Simulation summary

Compound	Space group	Case	expt.	Method	Remark	Formation energy [eV per atom]
Y2Sc3Ga2N7	Imm2	-	-	PBE	-	-1.22
ordered InSe0.5S0.5	R3m	-	-	PBE+D3(BJ)	-	-0.53
ordered Sn0.2Si0.8C	R3m	-	-	SevenNet-l3i5 (machine-learned potential)	-	0.05
Pb3SO6	P21/m	-	formation enthalpy = -1373.1 kJ/mol (298 K)	LDA	-	-1.52
rock-salt BN	-	-	BN (phase not stated): formation enthalpy = -254.4 kJ/mol (298 K)	r²SCAN	doubtful: it includes the strain energy of another functional's geometry	0.56
ordered Zr0.25Hf0.75Si	Cmc21	-	-	PBEsol	-	-0.93
Mn8AgO13	R-3	-	-	PBE+U	-	-1.79
In2PBr	R3m	-	-	PBEsol+D3	-	-0.24
Ba3GeSe4	Pm-3m	-	-	revPBE	-	-1.42
ordered Zr0.75Ti0.25Si	Pm	-	-	LDA	doubtful: it includes the strain energy of another functional's geometry	-0.96
TiTa3C4	P3m1	-	-	PBE	doubtful: it includes the strain energy of another functional's geometry	-0.16
ordered PtS0.2SeTe0.8	P3m1	-	-	PBE+D3(BJ)	-	-0.37
3R-MoSSe	R3m	-	-	r²SCAN+D3(BJ)	-	-0.90
Be2Zn3S4Se	R3m	-	-	PET-MAD-S 1.6+D3(BJ) (machine-learned potential)	-	-1.05
Mo4S5Te3	Pm	-	-	LDA	doubtful: it includes the strain energy of another functional's geometry	-0.75
TiPtSi	F-43m	-	-	PBE	-	-0.95
LuNbSe6	-	two-dimensional structure	-	PBE	-	-0.85
Rb2IrF6	P-3m1	-	-	PBEsol	doubtful: it includes the strain energy of another functional's geometry	-2.19
Sn3N4	P31c	-	-	r²SCAN	-	0.21
Co2NiSi6	P-3m1	-	-	SevenNet-0 (machine-learned potential)	-	-0.45
LuAlO3	R3c	-	-	MACE-MPA-0+D3(BJ) (machine-learned potential)	doubtful	-3.58
Sb3B5N8	P3m1	-	-	r²SCAN	doubtful: it includes the strain energy of another functional's geometry	0.15
In2Ga8As5Sb5	Cm	-	-	PBE	doubtful: it includes the strain energy of another functional's geometry	-0.21
FeZn5Te6	P3m1	-	-	PET-OMat-S (machine-learned potential)	-	-0.34